Simulation summary

With HSE06 hybrid DFT, we obtain for Hf1 O4 Zn2 (Pbam) an E_onset (α = 10 μm⁻¹) of 5.620 eV, a R(589 nm) of 10.67 %, a n at 589 nm of 1.970, an absorption index k at 589 nm of 0.000, a n at 193 nm of 2.451 and an absorption index k at 193 nm of 0.272.